When a top Al atom (originally bonded to 3 O) carrying 2 acnac (the surface has 2 H on its O atoms; acnac = 4-iminopent-2-en-2-olate) on a-Al₂O₃ surface, no adsorbates (1.11 nm² cell) is calculated with r2SCAN+rVV10 (remark: a state may be metastable; crowded by its periodic images; one patch of a glass that a learned potential made), the Bader atomic charge of Al is 2.59 e, the net Bader charge of all ligands is -1.72 e, the outward displacement of the Al atom is 0.78 angstrom, the bond length from the Al atom to its nearest bonded surface atom is 1.82 angstrom and the number of remaining Al–surface bonds is 2.